First-principles data

UP2O7 (P1) was studied in r2SCAN+U, where its nearest neighbours (P–O) equals 1.51 Å and its nearest neighbours (U–O) equals 2.23 Å. Ni7Pt5 (Pmmm) was studied in r²SCAN, where its nearest neighbours (Ni–Pt) equals 2.47 Å, its nearest neighbours (Ni–Ni) equals 2.52 Å and its nearest neighbours (Pt–Pt) equals 2.57 Å. Ta2Cu (I4/mmm) was studied in r²SCAN, where its nearest neighbours (Cu–Cu) equals 2.77 Å and its nearest neighbours (Ta–Ta) equals 2.77 Å. Within r²SCAN, Ti4RhC2Se (P-6m2) is found to have a nearest neighbours (Ti–C) of 2.14 Å, a nearest neighbours (Ti–Se) of 2.59 Å and a nearest neighbours (Ti–Rh) of 2.67 Å. Within r²SCAN, YNi2Ge (Pnma) is found to have a nearest neighbours (Ni–Ge) of 2.38 Å and a nearest neighbours (Y–Ni) of 2.84 Å. Within r²SCAN, V8Cr2Mn (C2/m) is found to have a nearest neighbours (V–Cr) of 2.45 Å and a nearest neighbours (V–Mn) of 2.48 Å. Within r2SCAN+rVV10, LiBiSnTe3 (P3m1) is found to have a nearest neighbours (Li–Te) of 3.03 Å, a nearest neighbours (Sn–Te) of 3.05 Å and a nearest neighbours (Bi–Te) of 3.13 Å. Within r2SCAN+U, PbAc2NiO6 (C2/m) is found to have a nearest neighbours (Ni–O) of 2.06 Å, a nearest neighbours (Pb–O) of 2.16 Å and a nearest neighbours (Ac–O) of 2.49 Å. Within r²SCAN, Cs2LiH3 (Cmcm) is found to have a nearest neighbours (Li–H) of 1.94 Å and a nearest neighbours (Cs–H) of 3.05 Å. ordered Sr0.8125Ca0.1875 (Amm2) was studied in r²SCAN, where its nearest neighbours (Ca–Ca) equals 4.16 Å, its nearest neighbours (Sr–Ca) equals 4.18 Å and its nearest neighbours (Sr–Sr) equals 4.20 Å. Within r2SCAN+U, W2O2(PO4)(P2O7) (P-1) is found to have a nearest neighbours (P–O) of 1.49 Å and a nearest neighbours (W–O) of 1.68 Å. Within r2SCAN+U+rVV10, Cu2FeBr6 (C2/c) is found to have a nearest neighbours (Cu–Br) of 2.36 Å and a nearest neighbours (Fe–Br) of 2.36 Å. Within r²SCAN, HfNbMnFe (F-43m) is found to have a nearest neighbours (Hf–Mn) of 2.68 Å, a nearest neighbours (Nb–Fe) of 2.68 Å and a nearest neighbours (Nb–Mn) of 2.68 Å. AgMnSe2 (P-3m1) was studied in r²SCAN, where its nearest neighbours (Mn–Se) equals 2.63 Å and its nearest neighbours (Ag–Se) equals 2.83 Å. SmOI (samarium(III) oxyiodide) (P4/nmm) was studied in r2SCAN+rVV10, where its nearest neighbours (Sm–O) equals 2.30 Å and its nearest neighbours (Sm–I) equals 3.40 Å. LiPaNi4 (F-43m) was studied in r²SCAN, where its nearest neighbours (Ni–Ni) equals 2.39 Å, its nearest neighbours (Li–Ni) equals 2.83 Å and its nearest neighbours (Pa–Ni) equals 2.83 Å. Pd3CdH (Pm-3m) was studied in r²SCAN, where its nearest neighbours (Pd–H) equals 2.02 Å and its nearest neighbours (Pd–Cd) equals 2.85 Å. Within r2SCAN+rVV10, Rb3Pr2SmSe6 (C2/m) is found to have a nearest neighbours (Sm–Se) of 2.95 Å, a nearest neighbours (Pr–Se) of 3.00 Å and a nearest neighbours (Rb–Se) of 3.42 Å. Within r²SCAN, Mg3ZrAu2 (Pmc21) is found to have a nearest neighbours (Mg–Au) of 2.72 Å and a nearest neighbours (Zr–Au) of 2.91 Å. Within r2SCAN+rVV10, Y3Bi2S (P-3m1) is found to have a nearest neighbours (Y–S) of 2.87 Å and a nearest neighbours (Y–Bi) of 3.10 Å. C10H8Br4N2Pt (Pc) was studied in r2SCAN+rVV10, where its nearest neighbours (H–C) equals 1.08 Å, its nearest neighbours (N–C) equals 1.34 Å, its nearest neighbours (N–Pt) equals 2.05 Å and its nearest neighbours (Pt–Br) equals 2.46 Å. Within r²SCAN, CaBi2GaO6 (R3) is found to have a nearest neighbours (Ga–O) of 1.97 Å, a nearest neighbours (Ca–O) of 2.26 Å and a nearest neighbours (Bi–O) of 2.27 Å. Cu2GaTe2Se (Cc) was studied in r2SCAN+rVV10, where its nearest neighbours (Cu–Se) equals 2.39 Å, its nearest neighbours (Ga–Se) equals 2.47 Å and its nearest neighbours (Cu–Te) equals 2.52 Å. Within r²SCAN, Li2Ba2RuO6 (C2/m) is found to have a nearest neighbours (Li–O) of 1.82 Å, a nearest neighbours (Ru–O) of 1.91 Å and a nearest neighbours (Ba–O) of 2.82 Å.